Calculated properties

Ga₂Rh₃Mn in P3̄m1, #164, up-down-up-down spin configuration / PBEsol / magnetic moment per atom: 0.00 μB per atom
NiPtCo₃Fe₅ in P4mm, #99 / PBEsol (remark: doubtful) / magnetic moment per atom: 1.95 μB per atom
CrFeCo4Al2 in R-3m / optB88-vdW / magnetic moment per atom: 1.00 μB per atom
NiPt₄Fe₅ in P4/mmm, #123, +0.75% [001] uniaxial strain / PBEsol / magnetic moment per atom: 1.61 μB per atom